Computed values

Compound; Space group; Case; Method; Result
Na2MnSnTe4; Cm, no. 8; +1.8% shear strain between [010] and [100]; DFT-PBE; total magnetic moment per atom 0.44 μ_B/atom
SnGe2N4; Imma; -; HSE06@PBE; calculated smallest valence-to-conduction band gap at the same k-point 1.535 eV